Simulation summary

formula & symmetry & theory & ΔE$_f$ [eV atom⁻¹] \\
\hline
Co2AlSi & Fm-3m & r2SCAN meta-GGA & -0.52 \\
Pb$_2$K$_2$Se$_3$ & C2/c & r2SCAN+rVV10 & -0.94 \\
GaInN$_2$ & I$\bar{4}$2d & r2SCAN+rVV10 & -0.40 \\
ZrGeO$_4$ (zirconium germanate) & I4$_1$/a & r2SCAN meta-GGA & -2.80 \\